NaMo3Te3 [#176] / r2SCAN+rVV10 / shear modulus 23 GPa / Young's modulus 57 GPa
Ba4TcO6 [#123] / DFT-r2SCAN / shear modulus 51 GPa / Young's modulus 132 GPa